## P63/mmc AuSn(10-10) on I4/mmm Sr3Ti2O7(001)
r2SCAN+rVV10 with HSE06 band edges results
remark: this method failed a lab check: a barrier's change between two metals on one substrate
Schottky barrier height for electrons: 0.34 eV
Schottky barrier height for holes: 3.11 eV

## tetragonal Cu2HgGeS4 (110) contacted by cementite-type Cr3C (011)
r2SCAN+rVV10 with HSE06 band edges results
remark: this method failed a lab check: a barrier's change between two metals on one substrate
Schottky barrier height for electrons: 0.32 eV
Schottky barrier height for holes: 0.76 eV

## Hf2Si contact to InGaAs2 (001)
r2SCAN with HSE06 band edges results
remark: this method failed its lab check
Schottky barrier height for electrons: -0.31 eV
Schottky barrier height for holes: 0.83 eV

## I4/mmm TiAl3(112) on P41212 SiO2(101)
r2SCAN+rVV10 with HSE06 band edges results
remark: this method failed a lab check: a barrier's change between two metals on one substrate
Schottky barrier height for electrons: 2.44 eV
Schottky barrier height for holes: 5.12 eV

## orthorhombic Sb2S3 (100) contacted by orthorhombic WP2 (111)
r2SCAN+rVV10 with HSE06 band edges results
remark: this method failed a lab check: a barrier's change between two metals on one substrate
Schottky barrier height for electrons: 0.89 eV
Schottky barrier height for holes: 0.90 eV

## amorphous Zr0.7La0.3O1.85 on InAlAs2
r2SCAN with hybrid band edges results
remark: a learned potential made the glass; this method failed its lab check
ΔEc (Zr0.7La0.3O1.85 minus InAlAs2): 1.54 eV
ΔEv (barrier for holes from InAlAs2 into Zr0.7La0.3O1.85): 2.827 eV

## N in place of Si at the interface of NiSi2(001) on Si(001), 1.69×10¹⁴ per cm²
r²SCAN results
remark: another sort of site lies lower; a nearly equal site gives another shift; an idealized interface; this method failed its lab check
Schottky barrier height for electrons: 0.29 eV
barrier height for hole injection from the contact: 0.49 eV

## YCo2 contact to 4H-SiC (000-1)
r2SCAN with HSE06 band edges results
remark: this method failed its lab check
Schottky barrier height for electrons: 1.53 eV
Schottky barrier height for holes: 1.60 eV